When Ca4AgZn3 in Pmm2 is calculated with r²SCAN, the calculated band gap is 0.00 eV.
We ran DD-r2SCANH with spin-orbit coupling on chalcopyrite silver thioaluminate in I-42d and found that its calculated band gap is 3.80 eV. Experiment gives it a band gap of 3.13 eV (chalcopyrite).
We ran DD-r2SCANH with spin-orbit coupling on YGaS3 in Ama2 and found that its calculated band gap is 3.45 eV.
When Rb2CdO2 in P21/c is calculated with HSE, the calculated band gap is 1.69 eV.
When CsGeOF in Pna21 is calculated with HSE, the calculated band gap is 3.97 eV.
When Li2CdGeO4 in I-42m is calculated with HSE, the calculated band gap is 3.97 eV.
When ordered Mg0.25Cd0.75Se in P-43m is calculated with DD-r2SCANH with spin-orbit coupling, the calculated band gap is 2.41 eV.
We ran HSE on chalcopyrite-type BeSiP2 and found that its calculated band gap is 1.85 eV.
When Ba7ThTa15MoO48 in P3 is calculated with r²SCAN, the calculated band gap is 1.50 eV.
We ran r²SCAN on Ir3Be2Al in P-3m1 and found that its calculated band gap is 0.00 eV.
When ZrVNi4 in F-43m is calculated with r²SCAN, the calculated band gap is 0.00 eV.
We ran HSE on Nb3Mo18Tc4S47 in Cm and found that its calculated band gap is 0.91 eV.
We ran r²SCAN on HfPt6Ag in P4/mmm and found that its calculated band gap is 0.00 eV.
We ran r2SCAN+rVV10 on Bi6Te2S in P-3m1 and found that its calculated band gap is 0.00 eV.
When BaSrAsF in P-1 is calculated with r²SCAN, the calculated band gap is 1.75 eV.
When Ba4MgZnTe2O12 in R-3m is calculated with HSE, the calculated band gap is 3.28 eV.
We ran HSE on cubic dimagnesium stannide (remark: without spin-orbit coupling) and found that its calculated band gap is 0.20 eV. In the lab, it shows a band gap of 0.21 eV (antifluorite, 298 K).
We ran r²SCAN on CdIn2N2 in P63/mmc and found that its calculated band gap is 0.00 eV.
When Sr16Ta7MoO24N7F in Pm is calculated with HSE, the calculated band gap is 1.49 eV.
We ran r2SCAN+rVV10 on Na2Sc5S6 in R-3m and found that its calculated band gap is 0.00 eV.
We ran r²SCAN on Fe5B6 in Cmmm and found that its calculated band gap is 0.00 eV.
We ran HSE on lanthanum indium oxide (LaInO3) in R3c and found that its calculated band gap is 4.37 eV.
We ran HSE on Ba2SnB6O12 in R-3 and found that its calculated band gap is 4.48 eV.
We ran HSE on MgZn2Be2Te5 in C2 and found that its calculated band gap is 2.87 eV.
We ran HSE on Mg2HfO4 in P4122 and found that its calculated band gap is 6.62 eV.
We ran HSE on ThAgSbO in P4/nmm and found that its calculated band gap is 0.18 eV.
We ran r²SCAN on HfPt5Sn2 in I4/mmm and found that its calculated band gap is 0.00 eV.
We ran r2SCANh on Cu2InGaO4 in P-3m1 and found that its calculated band gap is 1.64 eV.
We ran HSE on YMnZr5Mo11O48 in Cm and found that its calculated band gap is 2.55 eV.
We ran HSEsol on Mg3ZnSe4 in P-43m and found that its calculated band gap is 3.14 eV.
We ran r²SCAN on Al2C in R-3m and found that its calculated band gap is 0.00 eV.
We ran r²SCAN on AgPtO3 in R-3 and found that its calculated band gap is 0.00 eV.